{"formula": "SrNiPdBi₂", "sg": "P2₁/m, no. 11", "xc": "r²SCAN", "400–700 nm absorption cross section per volume of a sphere in water in the small-particle limit [μm²/μm³]": 23, "700–1350 nm absorption cross section per volume of a sphere in water in the small-particle limit [μm²/μm³]": 6.8}
{"formula": "GaAl11", "sg": "P6/mmm", "xc": "r²SCAN", "CIELAB lightness L*": 98, "CIE a*": 0.00, "CIELAB b*": 0.00, "colour coordinate C* (CIELAB)": 0.00}
{"formula": "TlSe-type KInS₂", "xc": "r²SCAN", "⟨V_Bader⟩(K) [Å³]": 20.1, "⟨V_Bader⟩(In) [Å³]": 18.3, "⟨V_Bader⟩(S) [Å³]": 32.0}
{"formula": "Ag₇Hf₆F₃₁", "sg": "R3̄, no. 148", "xc": "r²SCAN", "first-neighbor distance r(Hf–F) [Å]": 2.05, "first-neighbor distance r(Ag–F) [Å]": 2.44, "NN F–F separation [Å]": 2.61}
{"formula": "Sr₄CaY₃Te₈", "sg": "R3̄m, no. 166", "xc": "r²SCAN+rVV10", "spectral width of the indefinite-permittivity range [eV]": 0.00, "mean interband ε″ (800–2500 nm)": 2.3}
{"formula": "Pt₃CrTe₈", "sg": "C2/m, no. 12", "xc": "r²SCAN+rVV10", "elastic tensor component C46 [GPa]": -14.4}
{"formula": "Ca3PtIn3Ge2", "sg": "P-62m", "xc": "r²SCAN", "electric field gradient V_zz at Ca [×10²¹ V/m²]": 0.74, "EFG asymmetry parameter η at the Ca site": 0.36, "absolute value of the nuclear quadrupole coupling constant of calcium [MHz]": 0.732, "highest pure quadrupole resonance frequency of calcium [MHz]": 0.155, "electric field gradient V_zz at In [×10²¹ V/m²]": -9.92, "EFG asymmetry parameter η at the In site": 0.42}
{"formula": "Sr₃CaCu₂O₆", "sg": "Cm, no. 8", "xc": "r²SCAN", "b-axis hole mass m_h,b [m0]": 0.28, "hole effective mass at 3° from the a axis [m0]": 24}
{"formula": "Li₈ZrO₆", "sg": "R3̄, no. 148", "xc": "HSE06", "theoretical bandgap energy [eV]": 6.65}
{"formula": "yttrium sesquiselenide", "sg": "Fddd, no. 70", "xc": "r²SCAN+rVV10", "elastic tensor component C11 [GPa]": 72.2, "elastic tensor component C12 [GPa]": 22.2, "elastic tensor component C13 [GPa]": 34.9, "elastic tensor component C22 [GPa]": 99.9, "elastic tensor component C23 [GPa]": 17.2, "elastic tensor component C33 [GPa]": 94.6}
{"formula": "YSc₂Al", "sg": "P4/mmm, no. 123", "xc": "r²SCAN", "per-atom electron population of the occupied Y(4d) states": 2.4, "Y 4d-band center vs. E_F (occupied states) [eV]": -1.40, "per-atom electron population of the occupied Sc(3d) states": 1.8, "Sc 3d-band center vs. E_F (occupied states) [eV]": -1.09, "per-atom electron population of the occupied Al(3p) states": 2.7, "Al 3p-band center vs. E_F (occupied states) [eV]": -1.78}
{"formula": "potassium calcium carbonate fluoride", "sg": "P6̄m2, no. 187", "xc": "r²SCAN", "electron effective mass [m0]": 0.62}
{"formula": "C₂H₈Br₂Si₂", "sg": "Pbca, no. 61", "xc": "r²SCAN+rVV10", "Bader partial charge averaged over Si sites [e]": 2.77, "Bader partial charge averaged over C sites [e]": -0.76, "Bader partial charge averaged over H sites [e]": -0.32, "Bader partial charge averaged over Br sites [e]": -0.72}
{"formula": "Pd₂TiIn", "sg": "P4/mmm, no. 123", "xc": "r²SCAN", "compression modulus [GPa]": 142}
{"formula": "BaLaAgTeSe₂", "sg": "Cmcm, no. 63", "xc": "HSE06", "theoretical smallest direct band-gap energy E_g,dir [eV]": 2.08, "theoretical band gap with SOC [eV]": 1.78, "theoretical direct band gap with SOC [eV]": 1.91}
{"formula": "C₁₈H₁₀BrFNNiS₁₀", "sg": "P1, no. 1", "xc": "r²SCAN+rVV10", "compression modulus [GPa]": 12}
{"formula": "K2Mg2Se2S", "sg": "C2/m", "xc": "r²SCAN+rVV10", "theoretical smallest direct band-gap energy E_g,dir [eV]": 3.08}
{"formula": "C₂₀H₂₈CuN₁₀O₈", "sg": "P1̄, no. 2", "xc": "HSE06", "highest Cu on-site moment magnitude within atom-centered spheres [μ_B]": 0.73}
{"formula": "YNbB3", "sg": "P21/m", "xc": "r²SCAN", "ρλ along the worst axis [×10⁻¹⁶ Ω m²]": 50.1}
{"formula": "Ti₈CO₄", "sg": "P4̄m2, no. 115", "xc": "r²SCAN", "electric field gradient V_zz at C [×10²¹ V/m²]": -0.40, "EFG asymmetry parameter η at the C site": 0.00}
{"formula": "Ti₇Bi₂", "sg": "P6̄2m, no. 189", "xc": "r²SCAN", "cell volume per atom [Å³/atom]": 19.4}
{"formula": "NaRaIrH6", "sg": "F-43m", "xc": "r²SCAN", "cell volume per atom [Å³/atom]": 14.1}
{"formula": "Sc2Co2Sn", "sg": "C2/c", "xc": "r²SCAN", "⟨V_Bader⟩(Sc) [Å³]": 11.6, "⟨V_Bader⟩(Co) [Å³]": 19.0, "⟨V_Bader⟩(Sn) [Å³]": 25.3}
{"formula": "Ca₈In₂Ge", "sg": "C2/m, no. 12", "xc": "r²SCAN", "first-neighbor distance r(Ca–Ge) [Å]": 3.06, "first-neighbor distance r(Ca–In) [Å]": 3.20}
{"formula": "GeAsTe₃", "sg": "P3̄1m, no. 162", "xc": "r²SCAN+rVV10", "energy separation between the two highest valence bands [eV]": 0.56}
{"formula": "AgCuAs₂Se₄", "sg": "Fmm2, no. 42", "xc": "r²SCAN+rVV10", "Bader partial charge averaged over Ag sites [e]": 0.39, "Bader partial charge averaged over Cu sites [e]": 0.49, "Bader partial charge averaged over As sites [e]": 0.45, "Bader partial charge averaged over Se sites [e]": -0.44}
{"formula": "Li2ZnSnS4", "sg": "Pc", "xc": "r²SCAN", "Bader partial charge averaged over Li sites [e]": 0.89, "Bader partial charge averaged over Zn sites [e]": 0.97, "Bader partial charge averaged over Sn sites [e]": 1.63, "Bader partial charge averaged over S sites [e]": -1.09}
{"formula": "LaMgAu₄Ga₂", "sg": "R3̄m, no. 166", "xc": "r²SCAN", "density of states at the Fermi energy including spin-orbit interaction [per eV per atom]": 0.37}
{"formula": "La₂MgIr₅B₂", "sg": "P4/mbm, no. 127", "xc": "r²SCAN", "reflectivity (450 nm) [%]": 46, "reflectivity (550 nm) [%]": 51, "reflectivity (633 nm) [%]": 51, "reflectivity (650 nm) [%]": 51}
{"formula": "C₅H₁₁NO₅", "sg": "Cc, no. 9", "xc": "r²SCAN+rVV10", "theoretical smallest direct band-gap energy E_g,dir [eV]": 5.62}
{"formula": "HfTiRh₂", "sg": "P4/mmm, no. 123", "xc": "r²SCAN", "mean interband ε″ (800–2500 nm)": 23}
{"formula": "LaNi₄Au", "sg": "P6̄m2, no. 187", "xc": "r²SCAN", "compression modulus [GPa]": 140}